Simulation summary

r²SCAN+U gives norrishite (KLiMn2Si4O12) a single-crystal elastic constant C46 of -1.0 GPa.

r²SCAN+rVV10 gives K2TeSe3 (P21/c, No. 14) a single-crystal elastic constant C46 of -1.3 GPa.

r2SCAN gives Ca5Sn4 (C2/m) a single-crystal elastic constant C46 of 1.3 GPa.

r2SCAN predicts that V4CP2N (P-3m1, No. 164) has a single-crystal elastic constant C11 of 374 GPa, a single-crystal elastic constant C12 of 126 GPa, a single-crystal elastic constant C13 of 189 GPa, a single-crystal elastic constant C33 of 389 GPa, a single-crystal elastic constant C44 of 198 GPa and a single-crystal elastic constant C14 of -0.6 GPa.

r²SCAN+rVV10 gives Sr2ZnP (Amm2, No. 38) a single-crystal elastic constant C44 of 26.6 GPa, a single-crystal elastic constant C55 of 30.2 GPa and a single-crystal elastic constant C66 of 43.1 GPa.

r2SCAN gives Co3Ru (I4/mmm, No. 139) a single-crystal elastic constant C11 of 256 GPa, a single-crystal elastic constant C12 of 171 GPa, a single-crystal elastic constant C13 of 197 GPa, a single-crystal elastic constant C33 of 274 GPa, a single-crystal elastic constant C44 of 142 GPa and a single-crystal elastic constant C66 of 140 GPa.

r2SCAN predicts that La5MgRe3O16 (P-1, No. 2) has a single-crystal elastic constant C24 of -3.1 GPa, a single-crystal elastic constant C25 of 9.3 GPa, a single-crystal elastic constant C26 of -6.2 GPa, a single-crystal elastic constant C34 of -3.6 GPa, a single-crystal elastic constant C35 of 3.7 GPa and a single-crystal elastic constant C36 of -13.1 GPa.

r2SCAN gives Ta2Nb4W (P-1, No. 2) a single-crystal elastic constant C44 of 44.6 GPa, a single-crystal elastic constant C55 of 59.2 GPa, a single-crystal elastic constant C66 of 55.3 GPa, a single-crystal elastic constant C14 of -3.2 GPa, a single-crystal elastic constant C15 of -1.2 GPa and a single-crystal elastic constant C16 of -0.5 GPa.